First-principles data

The reaction O-[C4H12NSi]* + Hf(NO3)4 → O-Hf(NO3)3* + [C4H12NSi]NO3 at a full inhibitor layer of bis(dimethylamino)dimethylsilane (bound by SiMe2(NMe2)2 + H* → SiC4H12N* + C2H7N; 2.1 per nm²) on amorphous SiO2 surface with an OH density of 4.1 nm⁻² (surface cell area 1.45 nm², p = 10 Pa) was studied in transition-state theory on HSE06-D3(BJ)//r2SCAN+rVV10 (remark: not checked against measurements; one patch of a glass that a learned potential made; the slab has a lower form; with estimated vibrations), where its log10 of the net rate per site in s⁻¹, ignoring competing reactions (150 °C) equals -29.2, its log10 of the net rate per site in s⁻¹, ignoring competing reactions (250 °C) equals -24.1 and its log10 of the net rate per site in s⁻¹, ignoring competing reactions (350 °C) equals -20.6.

Within transition-state theory on HSE06-D3(BJ)//r2SCAN+rVV10, the reaction N-H* + HfCl4 → N-HfCl3* + HCl at a full inhibitor layer of trichloro(propyl)silane (bound by Si(nPr)Cl3 + H* → SiC3H7Cl2* + HCl; 2.6 per nm²), less one molecule per cell, on NH2/NH-terminated amorphous Si3N4 (4.3 NH2/nm², 4.3 NH/nm²) (surface cell area 1.16 nm², p = 10 Pa) (remark: not checked against measurements; an unconfirmed saddle; its edge-sharing tetrahedra may be unusually reactive; one patch of a glass that a learned potential made; the slab has a lower form; with estimated vibrations) is found to have a log10 of the net rate per site in s⁻¹, ignoring competing reactions (150 °C) of -11.5, a log10 of the net rate per site in s⁻¹, ignoring competing reactions (250 °C) of -9.7 and a log10 of the net rate per site in s⁻¹, ignoring competing reactions (350 °C) of -8.4.